Computed values

compound  space group  theory  bulk modulus [GPa]
Zr3GeSi  Cmmm  MACE-MPA-0 (machine-learned potential)  124
Sc2Ni2Si  Immm  PET-OMat-S (machine-learned potential)  118
CrMnFeNi5  Immm  MEAM (force field)  179
V8Ni  I4/mmm  MACE-MPA-0 (machine-learned potential)  193
Na2LaSbTeS3  Pm  GGA-PBEsol  38
V2Ir3Al  P4/mmm  GGA-PBEsol  279
LiAgCu16  C2/m  GGA-PBEsol  149
BaSrCa2Cu2N2  Amm2  PET-OMat-S (machine-learned potential)  42
La6GeTe3S2  C2/m  SevenNet-l3i5 (machine-learned potential)  53
MoWPt2  C2/m  PET-OMAD-S (machine-learned potential)  298
Ga5NP3As  R3m  GGA-PBEsol  88
Ba2Ca7  P-31m  PET-OMat-S (machine-learned potential)  14
CsLiTeCl6  P312  GGA-PBEsol  13
Ti4In  Immm  PET-MAD-S 1.6 (machine-learned potential)  92
VMo3  Fm-3m  GGA-PBEsol  263
La2Co2Pb3GeSi2  C2  r²SCAN  79